Calculated properties

When In3AlGa2P3As3 (space group P31m, no. 157) (+1% (0001) biaxial strain) is calculated with DFT-PBE, the volume per atom is 25.4 Å3/atom.

We ran DFT-PBEsol on BaSrTi2O6 (space group I4mm, no. 107) (+3.6% shear deformation between [100] and [001]) (remark: doubtful: the cells may differ in a second way, such as a distortion that only some of them made, so their differences needn't come from the stated change) and found that its avg. NN distance rNN is 2.057 Å, its shortest Ba nearest-neighbour distance is 2.739 Å and its maximum distance from Ba to its first-shell neighbors is 2.891 Å.

When BaSrHf2O6 (space group Fm-3m, no. 225) is calculated with DFT-PBEsol, the directionally averaged hole effective mass (harmonic mean) is 1.176 m0.

We ran GLLB-SC on Y3CF5 (space group P-62m, no. 189) and found that its theoretical band-gap energy is 2.73 eV.